First-principles data

B2 RuSi, -0.75% uniaxial deformation along [110]
functional: PBEsol
Drude plasma energy (mean over directions): 5.601 eV
resistivity times mean free path, ρλ (mean over directions): 17.60 10⁻¹⁶ Ω m²
energy relative to the unstrained cell: 0.423 meV/atom
uniaxial stress, positive in tension: -1.585 GPa